formula	system	theory	remark	result
low-density non-crystalline InGaZnO4 (mass density 5.53 g/cm³)	Ga atom (bonded to 4 O; 2.92 Å from the defect) at an O vacancy holding one H (charge +1; as H on metal; the missing O was bonded to 2 In and 1 Ga; nearest metals In at 2.0 Å, In at 2.2 Å, Ga at 2.9 Å, Ga at 3.1 Å and Zn at 3.2 Å)	LAK on r²SCAN geometries	such values missed their lab check; a learned potential made the glass; the sign means little, as η is near 1	⁷¹Ga quadrupole coupling C_Q (eQV_zz/h) -12.9 MHz
a-InGaZnO (In:Ga:Zn = 2:1:1)	Ga atom (with a share of the trapped electrons; neighbours O at 1.85, 1.94 and 2.01 Å; nearest metal Ga at 2.64 Å; 1.59 Å from the defect) at an O vacancy (charge 0; the missing O was bonded to 1 In and 2 Ga; nearest metals Ga at 1.6 Å, Ga at 1.6 Å, In at 2.1 Å, Zn at 3.2 Å and In at 3.2 Å)	HSE06 on r²SCAN geometries	such values missed their lab check; a learned potential made the glass	⁷¹Ga quadrupole coupling C_Q (eQV_zz/h) -20.6 MHz; quadrupole asymmetry parameter η 0.80
a-InGaZnO (In:Ga:Zn = 3:1:1)	Ga atom (bonded to 4 O; 3.80 Å from the defect) at interstitial H (charge +1; as a hydroxyl; nearest metals In at 2.6 Å, In at 2.6 Å, In at 2.8 Å, In at 2.9 Å and In at 3.1 Å)	r2SCAN	such values missed their lab check; a learned potential made the glass; the sign means little, as η is near 1	⁷¹Ga quadrupole coupling C_Q (eQV_zz/h) -13.2 MHz; quadrupole asymmetry parameter η 0.92
glassy Ga2O3	Ga atom (bonded to 5 O; to 4 O without the defect; 2.49 Å from the defect) at interstitial H (charge +1; as a hydroxyl; nearest metals Ga at 2.4 Å, Ga at 2.5 Å, Ga at 2.5 Å, Ga at 2.7 Å and Ga at 2.8 Å)	r2SCAN	such values missed their lab check; a learned potential made the glass	⁷¹Ga quadrupole coupling C_Q (eQV_zz/h) -19.3 MHz; quadrupole asymmetry parameter η 0.42
a-InGaZnO (In:Ga:Zn = 4:2:3)	Ga atom (bonded to 4 O; 3.64 Å from the defect) at an O vacancy holding one H (charge +1; as H on metal; the missing O was bonded to 2 In and 1 Ga; nearest metals Ga at 1.7 Å, In at 2.2 Å, In at 2.3 Å, Zn at 2.7 Å and Zn at 3.5 Å)	LAK on r²SCAN geometries	such values missed their lab check; a learned potential made the glass	⁷¹Ga quadrupole coupling C_Q (eQV_zz/h) 12.8 MHz
amorphous In-Ga mixed oxide with a molar In-to-Ga ratio of 1:5	Ga atom (bonded to 4 O; 2.98 Å from the defect) at interstitial H (charge -1; as a hydroxyl; nearest metals Ga at 2.3 Å, Ga at 2.4 Å, In at 2.6 Å, Ga at 2.8 Å and Ga at 3.0 Å)	HSE06 on r²SCAN geometries	such values missed their lab check; a learned potential made the glass; metals trap two of the electrons, and in HSE06 such forms are almost never as stable as charge +1	⁷¹Ga quadrupole coupling C_Q (eQV_zz/h) 12.0 MHz
amorphous In-Ga-Zn oxide (In:Ga:Zn = 1:1:4)	Ga atom (bonded to 4 O; 3.97 Å from the defect) at an O vacancy (charge +2; the missing O was bonded to 1 In, 1 Ga and 1 Zn; nearest metals Ga at 1.9 Å, In at 2.1 Å, Zn at 2.3 Å, Zn at 3.2 Å and Zn at 3.3 Å)	HSE06 on r²SCAN geometries	such values missed their lab check; a learned potential made the glass; includes a lasting rearrangement of the glass	⁷¹Ga quadrupole coupling C_Q (eQV_zz/h) -15.0 MHz
a-InGaZnO (In:Ga:Zn = 2:2:1)	Ga atom (neighbours O at 1.85, 1.87, 1.87 and 1.88 Å; nearest metal In at 3.17 Å; 3.57 Å from the defect) at interstitial H (charge +1; as a hydroxyl; nearest metals Ga at 2.3 Å, Ga at 2.3 Å, Zn at 2.4 Å, Zn at 2.5 Å and In at 2.6 Å)	HSE06 on r²SCAN geometries	such values missed their lab check; a learned potential made the glass; includes a lasting rearrangement of the glass	⁷¹Ga quadrupole coupling C_Q (eQV_zz/h) -13.8 MHz; quadrupole asymmetry parameter η 0.63
a-InGaZnO (In:Ga:Zn = 1:3:2)	Ga atom (bonded to 4 O; 3.79 Å from the defect) at an O vacancy holding two H (charge +2; as one H on metal and a hydroxyl; the missing O was bonded to 2 Ga and 1 Zn; nearest metals Ga at 1.9 Å, Ga at 2.0 Å, Zn at 2.9 Å, Ga at 3.3 Å and Ga at 3.3 Å)	HSE06 on r²SCAN geometries	such values missed their lab check; a learned potential made the glass	⁷¹Ga quadrupole coupling C_Q (eQV_zz/h) -9.3 MHz
a-InGaZnO (In:Ga:Zn = 3:1:2)	Ga atom (bonded to 4 O; 3.56 Å from the defect) at an O vacancy (charge 0; the missing O was bonded to 3 In; nearest metals In at 1.8 Å, In at 1.8 Å, In at 2.1 Å, Ga at 3.6 Å and Zn at 3.7 Å)	r2SCAN	such values missed their lab check; a learned potential made the glass	⁷¹Ga quadrupole coupling C_Q (eQV_zz/h) -10.6 MHz; quadrupole asymmetry parameter η 0.69
amorphous Ga-Zn mixed oxide with a molar Ga-to-Zn ratio of 2:1	Ga atom (bonded to 4 O; 3.55 Å from the defect) at an O vacancy holding one H (charge -1; as H on metal; the missing O was bonded to 3 Ga; nearest metals Ga at 1.9 Å, Ga at 1.9 Å, Ga at 2.3 Å, Zn at 3.2 Å and Ga at 3.3 Å)	LAK on r²SCAN geometries	such values missed their lab check; a learned potential made the glass; metals trap two of the electrons, and in HSE06 such forms are almost never as stable as charge +1	⁷¹Ga quadrupole coupling C_Q (eQV_zz/h) 22.0 MHz
amorphous Ga-Zn mixed oxide with a molar Ga-to-Zn ratio of 5:1	Ga atom (bonded to 4 O; 3.62 Å from the defect) at interstitial H (charge -1; as a hydroxyl; nearest metals Zn at 2.4 Å, Ga at 2.4 Å, Ga at 2.9 Å, Ga at 3.1 Å and Ga at 3.6 Å)	r2SCAN	such values missed their lab check; a learned potential made the glass; metals trap two of the electrons, and in HSE06 such forms are almost never as stable as charge +1; includes a lasting rearrangement of the glass	⁷¹Ga quadrupole coupling C_Q (eQV_zz/h) -13.5 MHz; quadrupole asymmetry parameter η 0.27
amorphous In-Ga-Zn oxide (In:Ga:Zn = 1:4:1)	Ga atom (bonded to 4 O; 2.86 Å from the defect) at an O vacancy holding one H (charge +1; as H on metal; the missing O was bonded to 1 In and 2 Ga; nearest metals Ga at 1.9 Å, In at 2.5 Å, Ga at 2.9 Å, Ga at 2.9 Å and Ga at 3.3 Å)	HSE06 on r²SCAN geometries	such values missed their lab check; a learned potential made the glass	⁷¹Ga quadrupole coupling C_Q (eQV_zz/h) 57.8 MHz
a-InGaZnO (In:Ga:Zn = 1:2:1)	Ga atom (bonded to 4 O; to 5 O without the defect; 3.72 Å from the defect) at interstitial H (charge +1; as a hydroxyl; nearest metals Zn at 2.5 Å, Zn at 2.5 Å, Zn at 2.5 Å, Ga at 3.2 Å and Ga at 3.2 Å)	HSE06 on r²SCAN geometries	such values missed their lab check; a learned potential made the glass	⁷¹Ga quadrupole coupling C_Q (eQV_zz/h) 26.5 MHz